With PBEsol, we obtain for La2Ni2Ga [Cmmm] a bulk modulus of 75 GPa.
Calculations on MnFe4PtNi4 [P4mm] with SevenNet-l3i5 (machine-learned potential) (remark: doubtful: it relaxed to a cell whose proportions differ from the given one's by over 8%) yield a bulk modulus of 251 GPa.
Calculations on Cd2OSe [I-42d] with PBEsol yield a bulk modulus of 74 GPa.
With rVV10, we obtain for MoVSe<sub>4</sub> [Pmma] a bulk modulus of 47 GPa.
Calculations on SrScCuSeTe2 [Cmcm] with PBEsol yield a bulk modulus of 52 GPa.
With PBEsol, we obtain for MgLa<sub>2</sub>NbO<sub>6</sub> [R-3] a bulk modulus of 158 GPa.
With PET-OMat-S (machine-learned potential), we obtain for ZrW<sub>2</sub>MoN<sub>2</sub> [P4mm] a bulk modulus of 224 GPa.
With PBEsol, we obtain for TiSnSi2O8 [Pmmm] a bulk modulus of 236 GPa.
Calculations on LaIrPd [Imma] with PET-OMAD-S (machine-learned potential) yield a bulk modulus of 141 GPa.
Calculations on La4Ir8Si3Ge5 [C2] with PET-MAD-S 1.6 (machine-learned potential) yield a bulk modulus of 134 GPa.
Calculations on TiMo2 [I4/mmm] with EAM (force field) yield a bulk modulus of 201 GPa.
With PBEsol, we obtain for RbNaTlBi [R3m] a bulk modulus of 14 GPa.